DFT results

Crystal	Case	Functional	Remark	Result
amorphous SiO2 with a methylated surface, used as a model of SiOCH, having 2.8 Si-CH3 and 1.4 OH per square nanometer	reaction O-[C4H12NSi]* + MoCl5 → O-MoCl4* + [C4H12NSi]Cl at a full inhibitor layer of bis(dimethylamino)dimethylsilane (bound by SiMe2(NMe2)2 + H* → SiC4H12N* + C2H7N; 0.7 per nm²), surface cell area 1.45 nm², p = 10 Pa	transition-state theory on rev-vdW-DF2//r2SCAN+rVV10	not checked against measurements; one patch of a glass that a learned potential made; the adsorbed precursor is ionized, so this holds only at about one per cell; the slab may have a lower form; with estimated vibrations	log10 of the net turnover frequency in s⁻¹ at 250 °C, neglecting competing reactions -20.5; log10 of the net turnover frequency in s⁻¹ at 400 °C, neglecting competing reactions -16.1; log10 of the net turnover frequency in s⁻¹ at 550 °C, neglecting competing reactions -13.3
clean Mo(110)	reaction Mo(PhEt)2 → C16H19Mo* + H* (by C-H scission; Mo(PhEt)2 = bis(ethylbenzene)molybdenum) at a full inhibitor layer of bis(dimethylamino)dimethylsilane (bound by SiMe2(NMe2)2 → SiC6H17N2* + ½ H2; 2.0 per nm²), less one molecule per cell,, surface cell area 1.54 nm², p = 10 Pa	transition-state theory on optB88-vdW//r2SCAN+rVV10	not checked against measurements; a by-product's leaving isn't counted; a spectator ligand has slipped on or left its metal; a structure isn't fully relaxed; assumes that the H is carried off; with estimated vibrations	log10 of the net turnover frequency in s⁻¹ at 150 °C, neglecting competing reactions 4.2; log10 of the net turnover frequency in s⁻¹ at 250 °C, neglecting competing reactions 4.1; log10 of the net turnover frequency in s⁻¹ at 350 °C, neglecting competing reactions 4.1
clean Ru(0001)	reaction Ru(dmpd)2 → C14H21Ru* + H* (by C-H scission; Ru(dmpd)2 = bis(2,4-dimethylpentadienyl)ruthenium) at a full inhibitor layer of butanethiol (bound by BuSH → C4H9S* + ½ H2; 5.7 per nm²), surface cell area 1.57 nm², p = 10 Pa	transition-state theory on rev-vdW-DF2//r2SCAN+rVV10	not checked against measurements; a surface atom is drawn up, over an unknown barrier; from a constrained structure, not a true saddle; the final products' energy is unknown; with estimated vibrations	log10 of the net turnover frequency in s⁻¹ at 150 °C, neglecting competing reactions -71.4; log10 of the net turnover frequency in s⁻¹ at 250 °C, neglecting competing reactions -58.3; log10 of the net turnover frequency in s⁻¹ at 350 °C, neglecting competing reactions -49.3
amorphous Al2O3 surface with an OH density of 7.2 nm⁻²	reaction O-H* + Ru(cymene)(chd) → O-Ru(cymene)(chd·H)* (Ru(cymene)(chd) = (1,3-cyclohexadiene)(p-cymene)ruthenium), surface cell area 1.11 nm², p = 10 Pa	transition-state theory on ωB97M-V//r2SCAN+rVV10	r2SCAN+rVV10 missed its lab check on sticking probabilities; a lower path may exist; crowded by its periodic images; includes a surface proton's move; one patch of a glass that a learned potential made; the product can fall back, so it assumes a further step that takes 1 s; the saddle may be that of another motion; the slab has a lower form	log10 of the net turnover frequency in s⁻¹ at 150 °C, neglecting competing reactions -10.6; log10 of the net turnover frequency in s⁻¹ at 250 °C, neglecting competing reactions -10.8; log10 of the net turnover frequency in s⁻¹ at 350 °C, neglecting competing reactions -11.7; log10 of the net turnover frequency in s⁻¹ at 450 °C, neglecting competing reactions -12.3
amorphous Ta2O5 surface with an OH density of 4.7 nm⁻²	reaction O-H* + MoO2Br2 → O-MoO2Br* + HBr, surface cell area 1.27 nm², p = 10 Pa	transition-state theory on r2SCAN+rVV10	this method missed its lab check on sticking probabilities; a lower path may exist; includes a surface proton's move; one patch of a glass that a learned potential made; the product isn't quite the equation's; the slab has a lower form; with estimated vibrations	log10 of the net turnover frequency in s⁻¹ at 150 °C, neglecting competing reactions 4.2; log10 of the net turnover frequency in s⁻¹ at 250 °C, neglecting competing reactions 4.1; log10 of the net turnover frequency in s⁻¹ at 350 °C, neglecting competing reactions 4.1; log10 of the net turnover frequency in s⁻¹ at 450 °C, neglecting competing reactions 4.0
amorphous HfO2 with 6.7 OH per nm²	reaction C4H10N* + H* → BuNH2 at a full inhibitor layer of butylamine (bound by BuNH2 + OH* → C4H10N* + H2O; 4.2 per nm²), 1.19 nm² cell	transition-state theory on ωB97M-V//r2SCAN+rVV10	r2SCAN+rVV10 missed its lab check on layers' densities and losses; one patch of a glass that a learned potential made	log10 of the net turnover frequency in s⁻¹ at 150 °C, neglecting competing reactions 3.8; log10 of the net turnover frequency in s⁻¹ at 250 °C, neglecting competing reactions 5.6; log10 of the net turnover frequency in s⁻¹ at 350 °C, neglecting competing reactions 6.7; log10 of the net turnover frequency in s⁻¹ at 450 °C, neglecting competing reactions 7.5
amorphous Si3N4 surface with 4.3 NH2 nm⁻² and 4.3 NH nm⁻²	reaction N-H* + MoO2Cl2 → N-MoO2Cl* + HCl at a full inhibitor layer of CF3COOH (bound by CF3COOH + NH2* → C2O2F3* + NH3; 3.4 per nm²), less one molecule per cell,, surface cell area 1.16 nm², p = 10 Pa	transition-state theory on r2SCAN+rVV10	not checked against measurements; its edge-sharing tetrahedra may be unusually reactive; one patch of a glass that a learned potential made; the slab has a lower form; with estimated vibrations	log10 of the net turnover frequency in s⁻¹ at 250 °C, neglecting competing reactions -2.1; log10 of the net turnover frequency in s⁻¹ at 400 °C, neglecting competing reactions -1.8; log10 of the net turnover frequency in s⁻¹ at 550 °C, neglecting competing reactions -1.6
clean C54-TiSi2(001)	reaction Hf(NMe2)4 → Hf(NMe2)3* + NMe2* (Hf(NMe2)4 = tetrakis(dimethylamido)hafnium) at a full inhibitor layer of aniline (bound by aniline → C6H6N* + H*; 4.5 per nm²), surface cell area 1.57 nm², p = 10 Pa	transition-state theory on rev-vdW-DF2//r2SCAN+rVV10	not checked against measurements; from a constrained structure, not a true saddle; other bonds change too; the final products' energy is unknown; the slab has a lower form; with estimated vibrations	log10 of the net turnover frequency in s⁻¹ at 150 °C, neglecting competing reactions -60.4; log10 of the net turnover frequency in s⁻¹ at 250 °C, neglecting competing reactions -50.2; log10 of the net turnover frequency in s⁻¹ at 350 °C, neglecting competing reactions -43.3